r2SCAN+rVV10 predicts that a free-standing wurtzite (P6_3mc) AlN(0001) slab with 6 cation layers (2×2 slab, positive and negative faces covered with OH⁻ and H⁺, respectively, at 1 per 33 Å² each) (remark: not checked against measurements; it may have no barrier to the lower form; only metastable) has an average net cation charge from Bader analysis in cation layer 1, counted from the face with positive bound charge of 2.38 e, an average net cation charge from Bader analysis in cation layer 2, counted from the face with positive bound charge of 2.43 e, an average net cation charge from Bader analysis in cation layer 3, counted from the face with positive bound charge of 2.42 e, an average net cation charge from Bader analysis in cation layer 4, counted from the face with positive bound charge of 2.42 e, an average net cation charge from Bader analysis in cation layer 5, counted from the face with positive bound charge of 2.43 e and an average net cation charge from Bader analysis in cation layer 6, counted from the face with positive bound charge of 2.42 e.

r2SCAN gives cleavage along the (10-10) plane of BN (P6_3mc, No. 186) (wurtzite) (remark: this method missed its lab check; leaves out plastic flow and lattice trapping) a Griffith fracture toughness K_Ic (min. over crack front orientations) of 1.95 MPa m^0.5 and a highest mode-I Griffith critical stress intensity KG among all crack-front directions of 2.01 MPa m^0.5.

LDA gives HfO2 (polar orthorhombic Pca2₁) doped with Sr on 6.25% of the cation sublattice and charge-balanced by vacancies on 3.12% of O sites (in-plane lattice fixed to the polar phase's (001) plane at -2% biaxial strain, most stable orientation of this phase, one Hf30Sr2O62 special quasirandom structure) (remark: not checked against measurements) an energy relative to the polar orthorhombic Pca2_1 film of -24.1 meV per formula unit.

r2SCAN molecular dynamics predicts that the recoil ejection of HfF5 from the surface of rearranged form of bare monoclinic HfO2(001), then modified (O replaced by 2 F: 8.5 per nm²) (kick along the outward normal to the group HfF5 as a whole with ligands that it shared with its neighbours, which has 1 Hf-O, 1 Hf-F and 5 F-Hf bonds to the surface and whose Hf lies 1.57 Å below the highest atom, 1.06 nm² cell at 0 K, one trajectory after a recoil of 9.425 eV, the departing fragment being the kicked atoms with any ligands that hung on them, less any that have broken away) (remark: may be off, as the trajectory didn't conserve energy well) has a maximum restoring force on the departing fragment of 5.72 eV/Å and a rise of the departing fragment at the greatest force of 0.49 angstrom.

r2SCAN predicts that α-Ga2O3 (R-3c) doped with Ti on 1.56% of the Ga sites (6.5×10²⁰ cm⁻³) (periodic charge-neutral dopants, lattice of the undoped crystal from r2SCAN, site point group 1, no spin-orbit coupling) (remark: not checked against measurements; another form is close in energy, and other methods may prefer it; dopant states pin the Fermi level, so the carrier count is an estimate) has a first moment of the lowest minority-spin Ti d conduction-band level above the VBM of 5.33 eV, a lower edge of the lowest minority-spin Ti d band in the conduction band relative to the VBM of 5.27 eV, a top of the lowest minority-spin Ti d level in the conduction band above the valence band edge of 5.40 eV, a fractional occupation of the lowest minority-spin Ti d level in the CB of 0.0 % and a Ti weight of the lowest minority-spin Ti d level in the conduction band of 82 %.

r2SCAN predicts that In2O3:Re (Ia-3, [Re] = 9.5×10²⁰ cm⁻³, 3.12% of In sites) (neutral dopant in a periodic supercell, site coordinated by 6 O, undoped r2SCAN lattice parameters, site symmetry -3, without SOC) (remark: not checked against measurements; one dopant per cell can't show mixed charge states) has a free electrons per dopant of 1.

LDA predicts that a rocksalt (RS) AlN supercell with 18.8 substitutional Be atoms per 100 cation sites and 6.25 compensating vacancies per 100 N sites (relaxed lattice parameters and positions (zero stress), one Al39Be9N45 SQS, no configurational averaging) (remark: the same calculation in r2SCAN+rVV10 missed its lab check) has a total energy relative to the wurtzite structure of 208.0 meV per formula unit.

RPBE//rev-vdW-DF2 gives Al(CH3)2Cl* dissociation to Al(CH3)2* and Cl* on the Al/Ni-terminated NiAl(110) surface at a preadsorbed PF3 coverage of 3.2 nm⁻² (A = 0.94 nm²) (remark: it may split as it lands; no saddle was found on the path; the reactant is unbound in this method, so this means little) an energy barrier of the proposed pathway from the adsorbed reactant of 0.22 eV.